First-principles data

| compound | functional | Hf-N bond length in the transition state (breaking bond) [Å] | ν_imag of the transition state (magnitude, slab frozen) [1/cm] | net Bader charge of the adsorbate at the transition state [e] | ΔZPE‡ (forward) [eV] |
|---|---|---|---|---|---|
| the reaction HfH(cyclo[CCHCHCHCH])Cp(NH)* → HfH(cyclo[CCHCHCHCH])(Cp)* + NH* on Hf/N-terminated HfN(100) | rev-vdW-DF2 | 2.95 | 102 | -1.73 | -0.05 |